DFT results

The reaction Si-O + HF → Si-F + H-O of one molecule with one Si-O bond in a-Zn2SiO4 (at one 1.6 Å bond picked for a low transition state, with the attacked Si bonded to 4 O, and the leaving O to 1 Si and 1 Zn at an angle of 109° to the bond, with the molecule beside it, before it reacts) was studied in r2SCAN+rVV10 (remark: a learned potential made the glass; other bonds change too; the molecule is no longer intact at the start), where its Si–O distance for the scissile bond (attacked to departing atom) equals 1.63 Å, its Si···F separation of the attacked centre and the guest molecule's F equals 3.33 Å, its internuclear distance r from the transferred H to the F of the attacking molecule equals 1.24 Å and its distance d(O–H) between the leaving and transferred atoms equals 1.08 Å.
Within r2SCAN+rVV10, the reaction Si-O + H2O → Si-OH + H-O of one molecule with one Si-O bond in a-ZrSiO4 (at one 1.62 Å bond picked for a low product, with the attacked Si bonded to 4 O, and the leaving O to 1 Si and 2 Zr at angles of 90° and 171° to the bond, with the molecule beside it, before it reacts) (remark: a learned potential made the glass; other bonds change too) is found to have a Si–O distance for the scissile bond (attacked to departing atom) of 1.62 Å, a Si···O separation of the attacked centre and the guest molecule's O of 2.57 Å, an internuclear distance r from the transferred H to the O of the attacking molecule of 0.98 Å and a distance d(O–H) between the leaving and transferred atoms of 3.01 Å.
Within r2SCAN+rVV10, the reaction Si-O + H2O → Si-OH + H-O of one molecule with one Si-O bond in borophosphosilicate glass with a 3:2:14 molar ratio of boron to phosphorus to silicon (model composition Si28B6P4O75) (initial state with the molecule next to one representative site: d(Si–O) = 1.62 Å, ∠Si–O–Si = 143°, attacked Si neighbors 4 O, leaving O neighbors 2 Si) (remark: the glass is a bond-switching model) is found to have a Si–O distance for the scissile bond (attacked to departing atom) of 1.62 Å, a Si···O separation of the attacked centre and the guest molecule's O of 2.79 Å, an internuclear distance r from the transferred H to the O of the attacking molecule of 0.97 Å and a distance d(O–H) between the leaving and transferred atoms of 2.88 Å.
Within r2SCAN+rVV10, the reaction Si-O + HF → Si-F + H-O of one molecule with one Si-O bond in amorphous Si-O-C network in which 9% of the atoms are C and none are H (model stoichiometry Si42C10O64) (at one typical 1.63 Å bond of the attacked SiO4 unit, leaving O shared by 2 Si with a bond angle of 134°, product-state values) (remark: the glass is a bond-switching model; the attacked bond doesn't fully break) is found to have a Si–O distance for the scissile bond (attacked to departing atom) of 2.06 Å, a Si···F separation of the attacked centre and the guest molecule's F of 1.63 Å, an internuclear distance r from the transferred H to the F of the attacking molecule of 2.44 Å and a distance d(O–H) between the leaving and transferred atoms of 0.98 Å.